Calculated properties

DFT (r2SCAN) predicts that the (110) surface of SrMgSi2P4 [I-4] (ending in P over SrSi, from the bulk band edges) has an electron affinity of 2.43 eV. r2SCAN+U+rVV10 predicts that a (100) slab of MnOHCl [Pnma] (OHCl termination above Mn, from the bulk band edges) has an electron affinity of 2.50 eV. DFT (r2SCAN) predicts that a (20-1) slab of theta-Al2O3 [C2/m] (Al termination above O, from the bulk band edges) has an electron affinity of 2.74 eV. Experiment gives Al2O3 (phase not stated) an electron affinity of 1.92 eV. hybrid DFT (HSE06) predicts that a (10-12) slab of PdMnTeO6 [P-31c] (2 O termination above 2 O and PdTe, from the bulk band edges) has an electron affinity of 5.09 eV. r2SCAN+U gives a (011) slab of CrNiNa2F7 [Imma] (2 F (out of 3 F) termination above F, from the bulk band edges) an electron affinity of 3.44 eV. hybrid DFT (HSE06) gives a (110) slab of beta-SnB4O7 (O termination above Sn, from the bulk band edges) an electron affinity of 2.11 eV. hybrid DFT (HSE06) predicts that a (10-11) slab of beta-LaSc3B4O12 (O termination above O and B, from the bulk band edges) has an electron affinity of 1.24 eV. DFT (r2SCAN) predicts that a (010) slab of NbBi3O7 [P-1] (Bi termination above Bi and O, from the bulk band edges) has an electron affinity of 1.48 eV. hybrid DFT (HSE06) predicts that a (001) slab of VSrHTeO6 [P21/c] (O termination above O and Sr, from the bulk band edges) has an electron affinity of 3.00 eV. r2SCAN+rVV10 gives a (102) slab of B2S3 [P21/c] (B2S3 termination above B2S3, from the bulk band edges) an electron affinity of 4.21 eV. DFT (r2SCAN) predicts that a (001) slab of PbFCl-type BaClF (Cl termination above Ba, from the bulk band edges) has an electron affinity of 1.78 eV. hybrid DFT (HSE06) gives the (10-1) surface of BaPO3F [P21/c] (ending in OF over F, from the bulk band edges) an electron affinity of 0.39 eV.